First-principles data

compound & system & theory & remark & result \\
\hline
thermal ALD of Ir on Ir(111) from Ir(MeCp)(cod), then O2, then CH3OH & doses: 10 Pa for 2 s then 100 Pa for 10 s then 100 Pa for 10 s, with 5 s purges, cod: 1,5-cyclooctadiene & a mean-field microkinetic model on optB88-vdW//rev-vdW-DF2 (worse than guessing on published processes) & this model missed its lab check; the model has no sink for the precursor's carbon, so any that stays limits growth; no growth of Ir, with solid C favoured; that may be false, as this functional puts deposition too far uphill; not yet steady & net growth per cycle (GPC) of Ir at 200 °C 0.00 atoms/nm² \\
thermal ALD recipe for IrSi (pulse order: Ir(acetylacetonate)3, SiH3Cl) on IrSi(011) with Si surface termination (b < a < c cell) & doses: 10 Pa for 2 s then 100 Pa for 10 s, with 5 s purges, acac: acetylacetonate & a mean-field microkinetic model on r2SCAN+rVV10//rev-vdW-DF2 (worse than guessing on published processes) & this model missed its lab check; growth from the precursor alone may be false; the model has no sink for the precursor's carbon, so any that stays limits growth; some by-products' volatility is assumed; no growth of IrSi, with solid SiO2 favoured; that may be false, as this functional puts deposition too far uphill & net growth per cycle (GPC) of Ir at 300 °C 0.060 atoms/nm²; net growth per cycle (GPC) of Si at 300 °C 0.099 atoms/nm² \\